alpha-Al2O3 in R-3c, Zn on Al's site, net spin 2 μB at charge +1 and 1 μB at charge 0 by HISS (remark: such values missed their lab check) => reorganization energy in charge state +1, from the optimized geometry of charge state 0 1.11 eV, reorganization energy in charge state 0, from the optimized geometry of charge state +1 1.57 eV
4H-silicon carbide in P63mc, No. 186, P_{C}–H_{i}, k-type C site, M = 1 μB (q = +1), M = 0 μB (q = 0), metastable structure at q = +1 by DD-r2SCAN (remark: one charge is never the lowest (negative U); such values missed their lab check) => reorganization energy in charge state +1, from the optimized geometry of charge state 0 0.46 eV, Huang–Rhys factor in charge state +1, starting from the geometry of charge state 0 6.9, effective phonon frequency ħΩ for charge state +1 in the +1/0 configuration coordinate diagram 60 meV, reorganization energy in charge state 0, from the optimized geometry of charge state +1 0.74 eV, Huang–Rhys factor in charge state 0, starting from the geometry of charge state +1 8.7, effective phonon frequency ħΩ for charge state 0 in the +1/0 configuration coordinate diagram 81 meV
c-silicon, Sb_{Si}–Si_{i}, net moment 0 μB in the +1 state and 1 μB in the 0 state, metastable atomic configuration in the +1 and 0 states by HISS (remark: such values missed their lab check) => reorganization energy in charge state +1, from the optimized geometry of charge state 0 0.08 eV, Huang–Rhys factor in charge state +1, starting from the geometry of charge state 0 3.5, effective phonon frequency ħΩ for charge state +1 in the +1/0 configuration coordinate diagram 22 meV, reorganization energy in charge state 0, from the optimized geometry of charge state +1 0.07 eV, Huang–Rhys factor in charge state 0, starting from the geometry of charge state +1 3.4, effective phonon frequency ħΩ for charge state 0 in the +1/0 configuration coordinate diagram 22 meV
wurtzite aluminum nitride, B_{Al}–V_{N}, N↑ − N↓ equivalent to 1 μB at q = -2 and 0 μB at q = -3, higher-lying local minimum at q = -2 by DD-r2SCAN (remark: it has rearranged away from the named sites; one charge is never the lowest (negative U); the same atoms are lower as another defect; such values missed their lab check) => reorganization energy in charge state -2, from the optimized geometry of charge state -3 0.96 eV, Huang–Rhys factor in charge state -2, starting from the geometry of charge state -3 20, effective phonon frequency ħΩ for charge state -2 in the -2/-3 configuration coordinate diagram 42 meV, reorganization energy in charge state -3, from the optimized geometry of charge state -2 0.97 eV, Huang–Rhys factor in charge state -3, starting from the geometry of charge state -2 19, effective phonon frequency ħΩ for charge state -3 in the -2/-3 configuration coordinate diagram 45 meV
low quartz (silicon dioxide), V_{O}–H_{i}, spin magnetic moments of 0 and 1 μB in charge states +1 and 0, respectively by r²SCAN (remark: one charge is never the lowest (negative U); from an extrapolated curve; such values missed their lab check) => reorganization energy in charge state 0, from the optimized geometry of charge state +1 3.25 eV
monoclinic HfO2 in P21/c, C on O's site next to La on Hf's site, on the O site with 4 Hf neighbours at a mean 2.20 Å, net spin 0 μB at charge -1 and 1 μB at charge -2, in a metastable form at charge -1 by HSE (remark: a lower electronic state was found; such values missed their lab check) => reorganization energy in charge state -1, from the optimized geometry of charge state -2 0.85 eV, Huang–Rhys factor in charge state -1, starting from the geometry of charge state -2 25, effective phonon frequency ħΩ for charge state -1 in the -1/-2 configuration coordinate diagram 27 meV, reorganization energy in charge state -2, from the optimized geometry of charge state -1 0.86 eV, Huang–Rhys factor in charge state -2, starting from the geometry of charge state -1 25, effective phonon frequency ħΩ for charge state -2 in the -1/-2 configuration coordinate diagram 27 meV